DFT results

Calculations on Bi₂Rh₃S₂ (C2/m) (r²SCAN geometry, cell setting with c < b < a) with r2SCAN meta-GGA yield a product of bulk resistivity and electron mean free path ρ0λ (constant λ, conductivity averaged over directions) of 34.2 ×10⁻¹⁶ Ω m².
Calculations on a surface Ni atom (bonded to H, 6 Al and 4 Ni, and to Si of the adsorbate; 0.1 Å above the adsorbate-free surface's top heavy atom; one of 2 alike) beside intact adsorbed SiH2Cl2 on bare NiAl (110) substrate (adsorbed at an areal density of 1.08/nm²) with r2SCAN+rVV10 (remark: partly dissociated, with a bond stretched by over 18%) yield a bond distance R(Ni–H) of 1.53 angstrom, a Ni-Al bond length (min) of 2.51 angstrom, a longest Ni–Al bond length of 2.57 angstrom, a minimum Ni–Ni bond length of 2.79 angstrom, a longest Ni–Ni bond of 2.96 angstrom and a substrate–adsorbate bond distance d(Ni–Si) of 2.25 angstrom.